First-principles data

Sb2Te3, recoiling Sb atom, tetradymite structure, bonded to 6 Te, 140-atom cell at 0 K, at r2SCAN+rVV10's lattice, kicked along [-0.07 1 -0.93 -0.04], 44° from pointing at a bonded neighbour, on a line that passes 2.0 Å from the Sb atom 3.8 Å ahead, one trajectory after a recoil of 9.95 eV by RPBE on r²SCAN geometries (remark: not checked against measurements) → trajectory maximum of E$_{pot}$ − E$_{pot}$(perfect crystal) 6.65 eV